Calculated properties

Formula	Space group	Theory	Result
trigonal Ca₂TlCs₃Cl₉	No. 164	r2SCAN+rVV10	distance to the next valence band of its spin 1.72 eV
cubic MnHgCs₂Br₆	No. 225	r2SCAN+U+rVV10	distance to the next valence band of its spin 0.65 eV
orthorhombic NpCa₂O₅	No. 63	DFT-r2SCAN	distance to the next valence band of its spin 0.76 eV
tetragonal RuZnTeO₆	No. 102	DFT-r2SCAN	distance to the next valence band of its spin 0.22 eV
orthorhombic V₂Ag₂O₇	No. 43	DFT-r2SCAN	distance to the next valence band of its spin 0.00 eV
hexagonal AlMnLa₃Se₇	No. 173	r2SCAN+rVV10	distance to the next valence band of its spin 0.00 eV
orthorhombic CoMgGeO₄	No. 74	r2SCAN+U	distance to the next valence band of its spin 0.00 eV
CaLa2MoO6	P21/c	r2SCAN+U	distance to the next valence band of its spin 0.00 eV
rhombohedral MnPbNa₂Br₆	No. 146	r2SCAN+U+rVV10	distance to the next valence band of its spin 0.12 eV
AgCrZrS4	P2	DFT-r2SCAN	distance to the next valence band of its spin 0.23 eV
triclinic CrRb₆F₁₂	No. 2	DFT-r2SCAN	distance to the next valence band of its spin 0.00 eV; distance to the valence top of the other spin 0.15 eV
orthorhombic In₂Cu₂O₅	No. 33	DFT-r2SCAN	distance to the next valence band of its spin 0.04 eV
tetragonal WV₂O₆	No. 136	r2SCAN+U	distance to the next valence band of its spin 0.00 eV
monoclinic RhLi₃O₄	No. 12	DFT-r2SCAN	distance to the next valence band of its spin 0.12 eV
monoclinic IrNa₂Fr₂O₄	No. 12	DFT-r2SCAN	distance to the next valence band of its spin 0.31 eV
cubic NpCeRb₂S₆	No. 225	r2SCAN+rVV10	distance to the next valence band of its spin 0.00 eV
monoclinic CeLiK₂Cl₆	No. 14	r2SCAN+U	distance to the next valence band of its spin 0.00 eV; distance to the valence top of the other spin 2.24 eV
tetragonal GdSF (gadolinium fluorosulfide)	No. 129	DFT-r2SCAN	distance to the next valence band of its spin 0.00 eV
RbK3Mn2F12	P-4m2	r2SCAN+U	distance to the next valence band of its spin 0.00 eV
orthorhombic NpLiRbTe₃	No. 63	r2SCAN+rVV10	distance to the next valence band of its spin 0.00 eV
LiBaNpN3	Cmcm	DFT-r2SCAN	distance to the next valence band of its spin 0.14 eV
monoclinic OsLiRb₃O₄	No. 15	DFT-r2SCAN	distance to the next valence band of its spin 0.00 eV
orthorhombic ScNiKF₆	No. 74	r2SCAN+U	distance to the next valence band of its spin 0.08 eV
tetragonal FeAl₂O₄ (iron aluminate)	No. 141	r2SCAN+U	distance to the next valence band of its spin 1.64 eV